Calculated properties

With r²SCAN+rVV10, we obtain for F-terminated bixbyite Y2O3(111) (fluorinated, 3.1 bridging F nm⁻²) with an additional 0.5 HF nm⁻² adsorbed (simulation cell with a 1.94 nm² cross-section parallel to the surface) (remark: from a provisional projection) an average ICOHP per intact back bond to F or O prior to modification, for surface Y subsequently coordinated by 1 added F of -3.54 eV and an average ICOHP of intact back bonds to F and O after modification, for surface Y bonded to 1 added F of -3.24 eV.